Calculated properties

formula; system; functional; remark; result
gas-phase reaction Ti(CH3CH(CH3)O)4 → Ti(CH3CH(CH3)O)3(CH3CHO) + CH3; -; a collision-limit estimate on ωB97M-V//PBE0-D3(BJ) with Lindemann falloff; not checked against measurements; upper-limit log10 k (k in s⁻¹) at 300 °C with 100 Pa of N₂ as bath gas -11.8
second intermediate in the aqueous cleavage of the Ge-Si bond of GeF3-SiH3 (a cluster model of SiGe) by F⁻; "3 further explicit waters, etchant at 1 mol/L, associative path; at this point: adduct"; B3LYP-D4/C-PCM; -; "Ge–Si_LG distance (LG: leaving group) 2.404 Å; d(Ge–O) of the new bond 2.203 Å; angle between the newly formed bond and the leaving-group bond 91 °"
clean (100) surface of TiN; "reaction MoCl5 → MoCl4* + Cl* at a full inhibitor layer of methanethiol (bound by MeSH → CH3S* + ½ H2; 6.2 per nm²), 1.78 nm² cell, gas at 10 Pa"; transition-state theory on optB88-vdW//r²SCAN+rVV10; "not checked against measurements; from a constrained structure, not a true saddle; its electronic state is in doubt; the adsorbed precursor is ionized, so this holds only at about one per cell; the rate leaves out the wait in a deeper state, so may be far too fast; the top may be a constrained point on the way into the layer; with estimated vibrations"; "Arrhenius activation energy referenced to the adsorbed state at 400 °C 0.37 eV; log10(k/s⁻¹) from the adsorbed state at 400 °C 9.4; log10 of the gross forward rate per site in s⁻¹ at 400 °C, not corrected for the reverse reaction 4.1"
Mo adatom (single) on Mo(110), top layer Mo_3Ag in composition; -; transition-state theory on r²SCAN+rVV10; "not checked against measurements; the added element's arrangement is assumed"; "adatom hop rate per path along the easy diffusion direction at 25 °C 2.8e-14 s⁻¹; adatom hop rate per path along the easy diffusion direction at 100 °C 5.8e-09 s⁻¹; adatom hop rate per path along the easy diffusion direction at 250 °C 0.0065 s⁻¹; adatom hop rate per path along the easy diffusion direction at 400 °C 15 s⁻¹"